Calculated properties

## reaction Mo(N(CH3)2)4* + H* → Mo(N(CH3)2)3* + HN(CH3)2* on Si-terminated hexagonal MoSi2(10-11)
harmonic transition-state theory on r2SCAN+rVV10//rev-vdW-DF2 results
remark: the same calculation in rev-vdW-DF2 missed its lab check on barriers; only an estimate, as no saddle converged; further bonds break past the saddle
log10 k$_{fwd}$ (s⁻¹ per site, unit coverages) at 200 °C: 2.4
log10 k$_{fwd}$ (s⁻¹ per site, unit coverages) at 300 °C: 4.7
log10 k$_{fwd}$ (s⁻¹ per site, unit coverages) at 400 °C: 6.3
log10 k$_{b}$ (s⁻¹ per site, unit coverages) at 300 °C: -7.9